Simulation summary

Calculations on FeMnCdPb in P4mm with DFT (LDA) yield a computed band-gap energy of 0.00 eV.
With DFT (LDA), we obtain for TaMoS₄ in P3̄m1 a near-Fermi-level density of states (DOS, window half-width ≈ 0.4 eV) of 0.320 states/eV per atom.
Calculations on Zn2SSe in Cm with DFT (PBEsol) yield a lattice constant a of 14.40 Å, a unit cell dimension b of 3.883 Å, a c-axis length of 6.721 Å, a mass density of 4.827 g/cm³, an average nearest-neighbor distance of 2.355 Å and a conventional unit cell angle β of 117.8 °.
With DFT (PBEsol), we obtain for PbMgSSe in R3m a heat of formation of -0.91 eV per atom.
With MACE-MPA-0 (machine-learned potential), we obtain for Sr₂PbNbO₆ in Fm3̄m a mean atomic volume of 15.8 Å3/atom.
With PET-OMAD-S (machine-learned potential), we obtain for Pb4SnSe5 in I4/mmm (-1% biaxial strain in the (001) plane) a mean atomic volume of 27.5 Å3/atom.
With DFT (PBEsol), we obtain for TiPdNi₂Si₄ in Pm a lattice constant a of 5.671 Å, a unit cell dimension b of 2.964 Å, a c-axis length of 6.367 Å, a mass density of 5.960 g/cm³, an average nearest-neighbor distance of 2.381 Å and a conventional unit cell angle β of 91.02 °.
Calculations on Zn₃SeTe₂ in P3m1 with PET-OMAD-S (machine-learned potential) (remark: without LO-TO splitting) yield a highest-frequency Γ mode without LO–TO splitting of 215 cm⁻¹.
With PBE+D3(BJ), we obtain for trigonal Se in P3₂21 (-1.2% (101̄0) biaxial strain) (remark: doubtful) an average electronic part of the relative permittivity of 21.20. When unstrained Se (P3121) is measured, the electronic permittivity is 6.6 (in the basal plane, crystalline, infrared).
Calculations on CsCaI₂Br in Pmmm with HSE06@PBE yield a computed band-gap energy of 4.77 eV.
With GW (G₀W₀@PBE), we obtain for HfNiGe in F4̄3m (+2% biaxial strain parallel to (001), zero out-of-plane strain) a computed band-gap energy of 1.04 eV.
With DFT (PBEsol), we obtain for Sr2CaMoO6 in Fm-3m a Voigt-Reuss-Hill Poisson ratio ν_VRH of 0.363, a longitudinal acoustic velocity (polycrystalline average) of 6.038 km/s, a transverse acoustic velocity v_T in polycrystalline form of 2.798 km/s and a Debye temperature derived from elastic moduli of 390.2 K.